DFT results

With MACE-MPA-0 (machine-learned potential), we obtain for Cd₂Mg₅O₇ in R3̄m, #166 a B_0 of 143 GPa. With DFT (PBEsol), we obtain for PbZrSr₂O₆ in Amm2, #38 a D_calc of 6.436 g/cc, an average nearest-neighbour interatomic distance of 2.163 angstrom, a lattice constant a of 8.329 angstrom, a b of 5.910 angstrom, a length of lattice vector c of 5.972 angstrom and an average Pb-site bond length (4 nearest neighbors) of 2.107 angstrom. Calculations on VWS₄ in R3m, #160 (in the unit cell of WMoS₄) with DFT (PBE) yield a net magnetization of 0.14 μB/atom. Calculations on Cu₄MgO₅ in I4̄m2, #119 with PET-OMat-S (machine-learned potential) yield a lowest optical phonon frequency at Γ (imaginary shown as negative) of 66.18 cm⁻¹. In the lab, ZnO (P63mc) shows a band gap of 3.2 eV (bulk). With r2SCAN meta-GGA, we obtain for wurtzite ZnO a calculated E_g^dir of 1.238 eV. Calculations on RuP₂ in Pnnm, #58 (in the unit cell of RuAs₂) with r²SCAN+rVV10 yield a Debye temperature from elastic constants of 576.8 K. With DFT (PBEsol), we obtain for CoMoSi in F4̄3m, #216 a formation energy of -0.25 eV atom⁻¹. Calculations on AlRu₂Mo in Fm3̄m, #225 (under 9 GPa) with PET-OMat-S (machine-learned potential) yield a lowest optical phonon frequency at Γ (imaginary shown as negative) of 193.6 cm⁻¹. With PET-OMat-S (machine-learned potential), we obtain for Na₆CSe in P6̄m2, #187 a C11 of 1.89 GPa, a C12 of 46.45 GPa, a C13 of 8.36 GPa, a C33 of 42.02 GPa and a C44 of 5.38 GPa. With PBE+D3(BJ), we obtain for SbTaP₂I₂ in P6̄m2, #187 (in the unit cell of SbTaAs₂I₂) a calculated energy band gap of 0.00 eV. Calculations on Cu6GaSn in Pmm2 with r2SCAN meta-GGA (remark: doubtful: the k-mesh, or the interpolation on it, may be too coarse) yield a density of electronic states g(E) within roughly 0.2 eV on either side of the Fermi level of 0.269 states/eV per atom. With SevenNet-0 (machine-learned potential), we obtain for NbTaAg₂O₆ in Amm2, #38 (remark: without LO-TO splitting) a highest phonon wavenumber at q = 0 (without LO–TO splitting) of 865 cm⁻¹. Calculations on hexagonal InGaO3 in P63/mmc (+1.5% uniaxial strain along [0001]) with DFT (PBE) yield an energy difference ΔE with respect to the unstrained lattice of 1.543 meV per atom and a uniaxial stress (+ tensile, − compressive) of 2.736 GPa. Calculations on W₃Ta₂Ti in P2/m, #10 (+1.2% (100) biaxial strain) with r2SCAN meta-GGA yield a lattice constant a of 2.762 angstrom, a b of 4.574 angstrom, a length of lattice vector c of 7.990 angstrom, a D_calc of 15.81 g/cc, an average nearest-neighbour interatomic distance of 2.758 angstrom and a shortest bond length from W to its first coordination sphere of 2.750 angstrom. With MACE-MPA-0 (machine-learned potential), we obtain for IrRhO₄ in Cmmm, #65 a formation energy of -0.95 eV atom⁻¹. Calculations on PdCoFe₂ in Cmmm, #65 (+1% (010) biaxial strain) with DFT (PBEsol) yield a lattice constant a of 5.583 angstrom, a b of 12.74 angstrom, a length of lattice vector c of 2.728 angstrom, a D_calc of 9.485 g/cc, an average nearest-neighbour interatomic distance of 2.427 angstrom and a shortest bond length from Fe to its first coordination sphere of 2.260 angstrom.